DFT results

We ran DD-PBE0 on HSE06 geometries on an oxygen vacancy defect paired with a germanium atom occupying a zirconium lattice site in monoclinic ZrO2 (charge -1, spin 1/2, on the O site with 3 Zr at a mean 2.09 Å, about C1 symmetry, nucleus: O with 3 Zr at 2.08 to 2.16 Å, 2.97 Å from the atom with the most spin) and found that its isotropic ¹⁷O hyperfine coupling a is -8.27 MHz, its axial ¹⁷O hyperfine coupling b (A∥ = a + 2b) is -1.22 MHz, its quadrupole coupling eQVzz/h of ¹⁷O is 1.94 MHz and its net spin on the atom (in its Voronoi cell) is 0.017 electrons. When a hydrogen interstitial paired with a calcium atom occupying an aluminum lattice site in corundum (Al2O3) (charge +1, spin 1/2, about C1 symmetry, nucleus: O with 4 Al at 1.86 to 1.99 Å, 2.58 Å from the atom with the most spin) is calculated with r2SCAN on HSE06 geometries (remark: in a test radical the isotropic part was over 25% off the all-electron value), the isotropic ¹⁷O hyperfine coupling a is -5.93 MHz and the axial ¹⁷O hyperfine coupling b (A∥ = a + 2b) is -7.08 MHz. We ran PBEsol on HSE06 geometries on an oxygen vacancy defect paired with a tungsten atom occupying a hafnium lattice site in monoclinic HfO2 [P21/c, No. 14] (charge -2, spin 1, on the O site with 3 Hf at a mean 2.08 Å, about C1 symmetry, nucleus: O with 3 Hf at 2.08 to 2.22 Å and 1 W at 2.18 Å, 2.18 Å from the atom with the most spin) (remark: the ground state is unsure) and found that its isotropic ¹⁷O hyperfine coupling a is 0.56 MHz, its axial ¹⁷O hyperfine coupling b (A∥ = a + 2b) is -3.13 MHz, its quadrupole coupling eQVzz/h of ¹⁷O is -1.97 MHz and its net spin on the atom (in its Voronoi cell) is 0.076 electrons. We ran PBEsol on HSE06 geometries on a nitrogen atom occupying an oxygen lattice site paired with a gallium atom occupying a zinc lattice site in wurtzite ZnO [P63mc, No. 186] (charge +1, spin 1/2, about Cs symmetry, nucleus: O with 4 Zn at 1.94 to 2.03 Å, 3.16 Å from the atom with the most spin) and found that its isotropic ¹⁷O hyperfine coupling a is -4.81 MHz, its axial ¹⁷O hyperfine coupling b (A∥ = a + 2b) is -9.59 MHz, its quadrupole coupling eQVzz/h of ¹⁷O is -0.84 MHz and its net spin on the atom (in its Voronoi cell) is 0.058 electrons. We ran HSE06 on a zinc atom occupying a gallium lattice site paired with a germanium atom occupying a gallium lattice site in monoclinic Ga2O3 (charge +1, spin 1/2, on the Ga site with 4 O at a mean 1.84 Å and the Ga site with 4 O at a mean 1.84 Å, about C1 symmetry, nucleus: O with 2 Ga at 1.91 to 2.03 Å and 1 Zn at 2.01 Å, with the most spin) and found that its isotropic ¹⁷O hyperfine coupling a is -69.5 MHz, its axial ¹⁷O hyperfine coupling b (A∥ = a + 2b) is -112 MHz, its quadrupole coupling eQVzz/h of ¹⁷O is -9.71 MHz, its field-gradient asymmetry η is 0.31, its net spin on the atom (in its Voronoi cell) is 0.716 electrons and its net s spin on the atom (in its PAW sphere) is 0.014 electrons. When Al on Si's site next to F on O's site in HfSiO4 [I41/amd] (charge -1, spin 1/2, about Cs symmetry, nucleus: O with 1 Si at 1.63 Å and 2 Hf at 2.11 to 2.25 Å, 4.35 Å from the atom with the most spin, mean of 2 alike) is calculated with HSE06 (remark: this charge is never the stable one), the isotropic ¹⁷O hyperfine coupling a is -2.48 MHz, the axial ¹⁷O hyperfine coupling b (A∥ = a + 2b) is -0.15 MHz and the net spin on the atom (in its Voronoi cell) is 0.001 electrons. When La on Zr's site next to interstitial H in ZrSiO4 [I41/amd] (charge -1, spin 1/2, about C1 symmetry, nucleus: O with 1 Si at 1.61 Å and 2 Zr at 2.20 to 2.22 Å, 2.22 Å from the atom with the most spin) is calculated with PBEsol on HSE06 geometries (remark: this charge is never the stable one), the isotropic ¹⁷O hyperfine coupling a is 5.75 MHz, the axial ¹⁷O hyperfine coupling b (A∥ = a + 2b) is -0.47 MHz, the quadrupole coupling eQVzz/h of ¹⁷O is -2.41 MHz and the net spin on the atom (in its Voronoi cell) is 0.025 electrons. We ran DD-PBE0 on HSE06 geometries on Os on Ge's site in rutile GeO2 [P42/mnm] (charge +1, spin 3/2, about D2h symmetry, nucleus: O with 2 Ge at 1.90 to 1.95 Å and 1 Os at 1.93 Å, 1.93 Å from the atom with the most spin, mean of 4 alike) (remark: the ground state is unsure) and found that its isotropic ¹⁷O hyperfine coupling a is -3.10 MHz, its axial ¹⁷O hyperfine coupling b (A∥ = a + 2b) is -5.59 MHz, its quadrupole coupling eQVzz/h of ¹⁷O is 6.60 MHz and its net spin on the atom (in its Voronoi cell) is 0.141 electrons. When Al on Hf's site next to W on Hf's site in HfZrO4 [Pc] (polar orthorhombic phase, Hf and Zr in alternate (001) planes, charge -1, spin 1, about C1 symmetry, nucleus: O with 1 W at 2.09 Å, 2 Zr at 2.14 to 2.29 Å and 1 Hf at 2.25 Å, 2.09 Å from the atom with the most spin) is calculated with r2SCAN on HSE06 geometries (remark: in a test radical the isotropic part was over 25% off the all-electron value), the isotropic ¹⁷O hyperfine coupling a is -2.27 MHz and the axial ¹⁷O hyperfine coupling b (A∥ = a + 2b) is 1.74 MHz. When a palladium atom occupying a titanium lattice site in antiferrodistortive SrTiO3 (charge -1, spin 1/2, about C1 symmetry, nucleus: O with 1 Ti at 1.93 Å, 1 Pd at 2.00 Å and 4 Sr at 2.65 to 2.83 Å, 2.0 Å from the atom with the most spin) is calculated with PBEsol on HSE06 geometries (remark: some of the distortion may be the host's own), the isotropic ¹⁷O hyperfine coupling a is -17.8 MHz, the axial ¹⁷O hyperfine coupling b (A∥ = a + 2b) is -4.18 MHz, the quadrupole coupling eQVzz/h of ¹⁷O is -5.62 MHz and the net spin on the atom (in its Voronoi cell) is 0.024 electrons. When a magnesium vacancy defect paired with a nitrogen atom occupying an oxygen lattice site in cubic MgO [Fm-3m, No. 225] (charge +1, spin 1, about Cs symmetry, nucleus: O with 6 Mg at 2.09 to 2.18 Å, 2.81 Å from the atom with the most spin, mean of 2 alike) is calculated with r2SCAN on HSE06 geometries (remark: in a test radical the isotropic part was over 25% off the all-electron value), the isotropic ¹⁷O hyperfine coupling a is -1.70 MHz and the axial ¹⁷O hyperfine coupling b (A∥ = a + 2b) is -1.94 MHz. When Si on La's site next to Sr on La's site in hexagonal La2O3 [P-3m1] (charge +1, spin 1/2, about C1 symmetry, nucleus: O with 1 Si at 1.65 Å and 2 La at 2.62 to 2.73 Å, 2.8 Å from the atom with the most spin) is calculated with HSE06 (remark: a lower, rearranged state exists), the isotropic ¹⁷O hyperfine coupling a is -11.4 MHz, the axial ¹⁷O hyperfine coupling b (A∥ = a + 2b) is -9.67 MHz, the quadrupole coupling eQVzz/h of ¹⁷O is -2.92 MHz, the field-gradient asymmetry η is 0.59, the net spin on the atom (in its Voronoi cell) is 0.054 electrons and the net s spin on the atom (in its PAW sphere) is 0.002 electrons.